## monoclinic HfO2 (P2_1/c), pair made of substitutional yttrium on the hafnium site and substitutional tantalum on the hafnium site (Y_{Hf}–Ta_{Hf}), charge -1, spin 1/2, about C1 symmetry, nucleus: Hf with 7 O at 2.04 to 2.24 Å, 3.41 Å from the atom with the most spin
r²SCAN on HSE06 geometries results
remark: hardly checked against measurements for such a metal; the isotropic part lacks core polarization
isotropic hyperfine coupling constant of ¹⁷⁷Hf: 20.5 MHz
axial part (A∥ − A_iso)/2 of the ¹⁷⁷Hf hyperfine tensor: -0.31 MHz